{"compound": "a single Fe adatom at an A step (with a square microfacet) of Hf(0001)", "method": "transition-state theory on RPBE with PBEsol's prefactor", "remark": "the same calculation in r2SCAN+rVV10 missed its lab check on barriers; the program warned about an electronic state; functionals disagree on its spin; the slab's magnetism may be an artefact; the prefactor is assumed, and may be tenfold off", "rate per path of descending the step by a hop (25 °C) [s⁻¹]": 210000, "rate per path of descending the step by a hop (100 °C) [s⁻¹]": 6.9e+06, "rate per path of descending the step by a hop (250 °C) [s⁻¹]": 3.7e+08, "rate per path of descending the step by a hop (400 °C) [s⁻¹]": 3.4e+09}
{"compound": "tetragonal Ta", "space_group": "P4_2/mnm", "system": "migration of the helium interstitial, highest saddle point on the [001] migration path, He adjacent to 5 Ta", "method": "r2SCAN meta-GGA", "Bader charge of He [e]": -0.21, "Bader volume of He [Å³]": 4.0}
{"compound": "Ta-substituted 2H-MoTe2 (P63/mmc, 4.17% of Mo replaced, N_Ta = 5.4×10²⁰ cm⁻³)", "system": "bulk layered structure, periodically repeated neutral impurities, r2SCAN+rVV10 lattice of the pure host, spin-orbit coupling not included", "method": "TASK on r²SCAN+rVV10 geometries", "remark": "not checked against measurements; the sampled k-points may miss some valleys", "Fermi level below the valence band edge [eV]": 0.103, "Fermi level below the conduction band edge [eV]": 1.164}
{"compound": "Si", "system": "pair made of antimony at a substitutional site and gold at a substitutional site, charge +1, spin 1/2, about Cs symmetry, nucleus: Si with 4 Si at 2.34 to 2.36 Å, 3.75 Å from the atom with the most spin", "method": "DD-PBE0 on HSE06 geometries", "remark": "the ground state is unsure", "net spin on the atom (in its Voronoi cell) [electrons]": 0.027}